{"formula": "a Si dangling bond (backed by three O) with added H near the interface of nitrided SiO2 on Si0.75Ge0.25(110) strained to Si", "case": "6.1 Å into the amorphous SiO2 from interface 1", "xc": "r2SCAN", "remark": "one site in one model; a lower structure may be missing; the same calculation in HSE06 missed its lab check", "binding energy (positive if bound) relative to interstitial H 5.3 Å into the amorphous SiO2 (Fermi level at the VBM of Si0.75Ge0.25) [eV]": 3.07, "binding energy (positive if bound) relative to interstitial H 5.3 Å into the amorphous SiO2 (Fermi level at mid-gap of Si0.75Ge0.25) [eV]": 3.31, "binding energy (positive if bound) relative to interstitial H 5.3 Å into the amorphous SiO2 (Fermi level at the CBM of Si0.75Ge0.25) [eV]": 3.03}
{"formula": "Si dangling bond (backed by three O) with added H near the interface of SiO2 on Si(001) (model 2)", "case": "2.6 Å into the a-SiO₂ from interface 1", "xc": "HSE06", "remark": "one site in one model; a lower structure may be missing; this method missed its lab check", "binding energy (positive if bound) relative to interstitial H 5.3 Å into the amorphous SiO2 (Fermi level at mid-gap of Si) [eV]": 3.43, "binding energy (positive if bound) relative to interstitial H 5.3 Å into the amorphous SiO2 (Fermi level at the CBM of Si) [eV]": 3.56}